Calculated properties

[r2SCAN] Mn2Fe3PtNi2 (No. 6): density of states within about 0.4 eV of the Fermi level = 0.623 states/eV per atom, spin polarisation near the Fermi level = -48.87 %, largest spin moment on one atom = 3.731 μB